DFT results

When the (111) surface of In4GeS4 (Pa-3) (ending in half a plane of S over 3 S, from the bulk band edges) is calculated with r2SCAN, the ionization potential is 6.69 eV.

We ran r2SCAN+rVV10 on the (1 1 2) Ba2AgAu4Sb3 surface (P-4m2) (terminated by AuSb over Ba2AgAu2Sb) and found that its surface energy is 0.73 J/m2.